{"compound": "Si2GeO6", "space_group": "C2, monoclinic", "system": "+0.75% equibiaxial strain in (001)", "method": "rigid-ion Morse (force field)", "volume [Å³/atom]": 14}
{"compound": "VMoCo2Si2", "space_group": "Pmn21", "system": "+0.75% biaxial strain in the (001) plane", "method": "PET-MAD-S 1.6 (machine-learned potential)", "volume [Å³/atom]": 12}
{"compound": "GaB3N3P", "space_group": "Pmm2, orthorhombic", "system": "at a pressure of 8 GPa", "method": "GFN1-xTB (tight binding)", "volume [Å³/atom]": 10}
{"compound": "ordered CdS0.25Se0.25Te0.5", "space_group": "C2/m, monoclinic", "method": "SevenNet-0 (machine-learned potential)", "volume [Å³/atom]": 26}